Calculated properties

MoO$_{8}$V$_{2}$ (space group No. 35), [100] axis strained uniaxially by +0.75% by GW (G₀W₀@r2SCAN) → theoretical band gap 2.00 eV
CdPt$_{5}$Si (space group No. 123) by DFT-HSE06 → theoretical band gap 0.00 eV
Br$_{6}$CdPb$_{2}$ (space group No. 162), [11$\bar{2}$0] axis strained by -1.5%, remaining dimensions unchanged by DSH → theoretical band gap 4.37 eV
C$_{2}$H$_{2}$N$_{6}$O$_{4}$ (space group No. 14), pressurized to 3 GPa by r2SCAN+D4 → theoretical band gap 3.31 eV
ordered Mg$_{0.5}$Cd$_{0.5}$Sn$_{2}$O$_{3}$ (space group No. 6), +2% (001) biaxial strain by DSH → theoretical band gap 1.15 eV
AlCo$_{2}$Nb$_{2}$ (space group No. 71) by DFT-HSE06 → theoretical band gap 0.00 eV
AgAuIn$_{4}$Ni$_{2}$ (space group No. 10) by BEEF-vdW → theoretical band gap 0.00 eV
CoNi$_{2}$PtSi$_{8}$ (space group No. 166), pressurized to 6 GPa by PBEsol+DMFT → theoretical band gap 0.00 eV